Calculated properties

compound, symmetry, theory, remark, energy relative to the composition-weighted average of Sc3B5As8 and Sc3B5P8 in their Pm forms [meV per atom]
Sc3B5AsP7, Pm, r2SCAN, doubtful: it includes the strain energy of another functional's geometry, 22.52
Sc3B5As7P, Pm, r2SCAN, doubtful: it includes the strain energy of another functional's geometry, 4.033